Pd_Rh (next to 8 Rh and 4 Ru) in Ru4Rh5 (I4/mmm, No. 139) (1 in 15) was studied in HSE06, where its energy of substitution equals 0.19 eV.
Within HSE06, In_Si in Sc3SiC (Pm-3m, No. 221) (1 in 7) (remark: doubtful: it includes the strain energy of another functional's geometry) is found to have an energy of substitution of -0.26 eV.
Within HSE06, S_N (next to 3 Al and 3 Y) in Y3Sc2Al2N7 (C2/m, No. 12) (1 in 21) (remark: doubtful: it includes the strain energy of another functional's geometry) is found to have an energy of substitution of 0.18 eV.
Within PBEsol, P_S in TiS (P-6m2, No. 187) (1 in 27) is found to have an energy of substitution of 0.97 eV.